Computed values

compound, method, valence offset (film less substrate) [eV], conduction offset (film less substrate) [eV]
Fm-3m Li2Te(111) on R-3m B6O(0001), r2SCAN+rVV10 with HSE06 band edges, 0.580, 0.696